Simulation summary

Compound & Functional & Remark & P-H distance in the transition state (breaking bond) [Å] & Magnitude of the transition state's imaginary frequency (rigid slab) [cm-1] & Net Bader charge on the adsorbate in the transition state [e] & Zero-point correction to the forward barrier [eV] \\
\hline
loss of one H atom from adsorbed PH$_2$ to the surface, forming PH* and H*, on Si-terminated Mo$_5$Si$_3$(110) & rev-vdW-DF2 & the barrier may be too low, as DFT didn't follow the whole path & 1.99 & 547 & -0.57 & -0.12 \\